* Ta2NbSb [Ama2]: DFT-r2SCAN room-temperature resistivity 65.3 μΩ cm
* Ta4InC2P [P-6m2]: DFT-r2SCAN room-temperature resistivity 23.8 μΩ cm
* Sr-Mg-Cu compound Sr2MgCu [P4mm]: DFT-PBEsol room-temperature resistivity 23.8 μΩ cm
* BaAgO2 [P4/mmm]: DFT-PBEsol room-temperature resistivity 19.6 μΩ cm